Within r2SCAN+rVV10, Bi<sub>3</sub>Ge<sub>3</sub>Y<sub>10</sub> (P-62m) is found to have a shear modulus μ of 41 GPa and an elastic modulus of 103 GPa.
TaPd (P4/nmm) was studied in the RPA on formation and cohesion (on r2SCAN's orbitals), where its ACFDT-RPA formation energy equals -0.39 eV atom⁻¹ and its RPA cohesive energy equals 6.21 eV atom⁻¹.
S<sub>2</sub>Sc<sub>5</sub>Se<sub>5</sub> (C2/m) was studied in r2SCAN+rVV10, where its magnetic moment per atom equals 0.00 Bohr magnetons per atom.
the IrNdZr (101) surface (Pnma) was studied in DFT-r2SCAN (remark: perhaps lowered by a distortion), where its γ<sub>surf</sub> equals 1.20 J/m².
Ba<sub>2</sub>H<sub>4</sub>Pd (Pnma) was studied in r2SCAN+rVV10, where its incompressibility equals 43 GPa.
La2IrSi3 (P6/mmm) was studied in DFT-r2SCAN, where its formation enthalpy equals -0.99 eV atom⁻¹.
BaIn<sub>11</sub>Mg (C2/m) was studied in r2SCAN+rVV10, where its mean atomic volume equals 27.0 Å^3/atom.
Within DFT-r2SCAN, TiNbAs (Pnma) is found to have a magnetic moment per atom of 0.00 Bohr magnetons per atom.